DFT results

PBEsol predicts that monoclinic Sb4Se3Te3 (Cm, #8) has a density of states within about 0.4 eV of the Fermi level of 0.284 states/eV per atom.